DFT results

Crystal, Case, Theory, Remark, Result
a-HfO2 (6.7 OH/nm²), "reaction O-H* + Hf(OiPr)4 → O-Hf(OiPr)3* + iPrOH (Hf(OiPr)4 = tetraisopropoxohafnium) at a full inhibitor layer of aniline (bound by aniline + OH* → C6H6N* + H2O; 4.2 per nm²), less one molecule per cell,, cell footprint 1.19 nm²", rev-vdW-DF2//r²SCAN+rVV10, "not checked against measurements; from a constrained structure, not a true saddle; one patch of a glass that a learned potential made; the true top may be higher", "transition-state energy (relative to the separated reactants) 0.01 eV; shift of the transition-state energy by the inhibitor (inhibited less uninhibited surface, each at its best site) 2.13 eV"
bare Ru(0001) slab, "reaction TiBr4 → TiBr4* (between the inhibitors) at a full inhibitor layer of (dimethylamino)trimethylsilane (bound by SiMe3(NMe2) → SiC5H14N* + ½ H2; 1.9 per nm²), cell footprint 1.57 nm²", r²SCAN+rVV10, "not checked against measurements; the inhibitors move aside, over an unknown barrier; the top may be a constrained point on the way into the layer", transition-state energy (relative to the separated reactants) -0.87 eV
bare W(110) slab, "reaction [C5H14NSi]* + ZrCp(NMe2)3 → NMe2* + [C5H14NSi]Zr(C5H5)(NMe2)2* (ZrCp(NMe2)3 = (cyclopentadienyl)tris(dimethylamido)zirconium) at a full inhibitor layer of (dimethylamino)trimethylsilane (bound by SiMe3(NMe2) → SiC5H14N* + ½ H2; 2.0 per nm²), cell footprint 1.48 nm²", rev-vdW-DF2//r²SCAN+rVV10, "not checked against measurements; from a constrained structure, not a true saddle", transition-state energy (relative to the separated reactants) 2.52 eV; activation barrier (from the adsorbed state) 3.19 eV
bare TiN(100) surface, "reaction [C5H4N]* + Mo(cht)(CO)3 → [C5H4N]Mo(cht)(CO)2* + CO (Mo(cht)(CO)3 = tricarbonyl(cycloheptatriene)molybdenum) at a full inhibitor layer of pyridine (bound by pyridine → C5H4N* + ½ H2; 4.5 per nm²), cell footprint 1.78 nm²", optB88-vdW//r²SCAN+rVV10, "not checked against measurements; from a constrained structure, not a true saddle", transition-state energy (relative to the separated reactants) 5.05 eV